Computed values

| Formula | Space group | System | Method | Remark | Result |
|---|---|---|---|---|---|
| In-Ga-O in the amorphous phase (In:Ga at. ratio 1:1) | - | O atom (bonded to 2 In and 1 Ga at 1.84 to 2.12 Å), quenched structure 6, no defects | r2SCAN with semicore states | such values missed their lab check; a learned potential made the glass | C_Q (e²qQ/h) of ¹⁷O 5.20 MHz |
| N on O's site with added H near the interface of amorphous Al2O3 on amorphous InGaZnO4 | - | 0.6 Å into the amorphous InGaZnO4 from interface 2 | DFT-HSE06 | one site in one model; the passivant doesn't stay bonded at the defect | net magnetic moment (spin only) in charge state +6 0.00 Bohr magnetons |
| short-circuited Ru(0001)/Pca2_1-Hf0.5Zr0.5O2(111)/Ru(0001) heterostructure | - | N = 6 cation planes, ordered solid solution, hcp Ru coherently strained to the film, abrupt single-domain slab, P measured from cubic Fm-3m fluorite, one monolayer of Nb in place of the top electrode's first plane, polarized toward the top interface | RPBE on r2SCAN+rVV10 geometries | not checked against measurements; the film became distorted at an interface | shift of the top interface's electron barrier from the unmodified interface's -0.73 eV |
| rutile TiO2 | P42/mnm | Re on Ti's site, net spin 0 μB at charge +3 and 1 μB at charge +2 | r2SCAN + one-dimensional multiphonon theory with HSE06 coupling | depends on the cell's size; from an extrapolated curve; other routes probably dominate; such values missed their lab check badly, and real capture can be far faster | direct nonradiative multiphonon electron capture cross section at T = 300 K, initial charge state +3 1.4e-15 cm² |